Computed values

compound; space group; method; imaginary part of the dielectric constant due to interband transitions at 3 eV; imaginary part of the dielectric constant due to interband transitions at 5 eV
Ni3GeAs; Pmmn; DFT (r2SCAN); 9.8; 13
Ti2Ni3PdAl2; P-4m2; DFT (r2SCAN); 18; 6.9